Simulation summary

According to one-shot HSE06 on r²SCAN+rVV10 orbitals and geometries, a free-standing (001) film of 6 cation layers cut from polar orthorhombic (Pca21) HfO2 (polar axis c, 1×2 cell, with 2 × (OH⁻ added on the positive face and H⁺ added on the negative face), doped with 1 Ba for Hf and 1 O vacancy per 52 Å² cell, dopants in the middle layers) (remark: not checked against measurements; the doped film is only metastable; includes a lasting rearrangement of the host) has a solution energy (taking up rock-salt BaO and giving off monoclinic HfO2) of 0.458 eV per Ba.